Crystal	Symmetry	Theory	Result
Sc2Ni2Pd intermetallic	P4/mbm	r²SCAN	number of 3d electrons per scandium atom in filled states 1.8; normalized first moment of the occupied Sc 3d projected density of states about EF -2.36 eV; number of 3d electrons per nickel atom in filled states 8.9; normalized first moment of the occupied Ni 3d projected density of states about EF -2.03 eV; number of 4d electrons per palladium atom in filled states 9.4; normalized first moment of the occupied Pd 4d projected density of states about EF -3.12 eV
scandium manganese nickel germanide ScMnNiGe2	I-4m2	r²SCAN	number of 3d electrons per scandium atom in filled states 1.9; normalized first moment of the occupied Sc 3d projected density of states about EF -2.19 eV; number of 3d electrons per manganese atom in filled states 5.7; normalized first moment of the occupied Mn 3d projected density of states about EF -3.07 eV; number of 3d electrons per nickel atom in filled states 8.9; normalized first moment of the occupied Ni 3d projected density of states about EF -2.18 eV
MgIn6Ga2	Immm	r²SCAN	number of 4p electrons per gallium atom in filled states 1.9; normalized first moment of the occupied Ga 4p projected density of states about EF -3.47 eV
Sc6AuBi2	P-62m	r²SCAN	number of 3d electrons per scandium atom in filled states 1.9; normalized first moment of the occupied Sc 3d projected density of states about EF -1.62 eV; number of 5d electrons per gold atom in filled states 9.5; normalized first moment of the occupied Au 5d projected density of states about EF -5.43 eV; number of 6s electrons per bismuth atom in filled states 1.7; normalized first moment of the occupied Bi 6s projected density of states about EF -11.75 eV
Hf3Pt12Sn	P4/mmm	r²SCAN	number of 5p electrons per tin atom in filled states 2.5; normalized first moment of the occupied Sn 5p projected density of states about EF -5.41 eV
CaPd2Zn3 intermetallic	Cmcm	r²SCAN	number of 4d electrons per palladium atom in filled states 9.6; normalized first moment of the occupied Pd 4d projected density of states about EF -3.33 eV; number of 3d electrons per zinc atom in filled states 10; normalized first moment of the occupied Zn 3d projected density of states about EF -7.43 eV
La4CrOSe6	Pmn21	r²SCAN	number of 2p electrons per oxygen atom in filled states 4.7; occupied O 2p band center relative to the valence band maximum -4.71 eV; number of 4p electrons per selenium atom in filled states 4.6; occupied Se 4p band center relative to the valence band maximum -3.01 eV
Ba2V4Te3O18	C2/c	r²SCAN	number of 5p electrons per tellurium atom in filled states 1.8; occupied Te 5p band center relative to the valence band maximum -4.30 eV; number of 2p electrons per oxygen atom in filled states 4.9; occupied O 2p band center relative to the valence band maximum -2.28 eV
Co4InSn6 intermetallic	I-42m	r²SCAN	number of 3d electrons per cobalt atom in filled states 8.1; normalized first moment of the occupied Co 3d projected density of states about EF -1.75 eV; number of 5s electrons per indium atom in filled states 1.3; normalized first moment of the occupied In 5s projected density of states about EF -5.00 eV; number of 5p electrons per indium atom in filled states 1.8; normalized first moment of the occupied In 5p projected density of states about EF -4.54 eV
strontium rhodium tin antimonide Sr2Rh4SnSb3	P-4m2	r²SCAN	number of 4d electrons per rhodium atom in filled states 8.6; normalized first moment of the occupied Rh 4d projected density of states about EF -2.50 eV; number of 5s electrons per tin atom in filled states 1.5; normalized first moment of the occupied Sn 5s projected density of states about EF -7.74 eV; number of 5p electrons per tin atom in filled states 2.8; normalized first moment of the occupied Sn 5p projected density of states about EF -3.19 eV
Sc8P3OS4	R-3m	r²SCAN	number of 3p electrons per sulfur atom in filled states 4.8; normalized first moment of the occupied S 3p projected density of states about EF -5.27 eV
Ti6V2Mo	P-1	r²SCAN	number of 3d electrons per titanium atom in filled states 2.9; normalized first moment of the occupied Ti 3d projected density of states about EF -1.29 eV; number of 3d electrons per vanadium atom in filled states 3.9; normalized first moment of the occupied V 3d projected density of states about EF -1.35 eV; number of 4d electrons per molybdenum atom in filled states 5.5; normalized first moment of the occupied Mo 4d projected density of states about EF -1.81 eV